formula & space group & case & method & result \\
\hline
nickel(II) telluride(11-20) & R3m & without spin polarization & r2SCAN meta-GGA & work function Φ 4.72 eV \\
Pt6 Sb1 & P63/m & - & r2SCAN meta-GGA & total magnetic moment per atom 0.00 μB/atom \\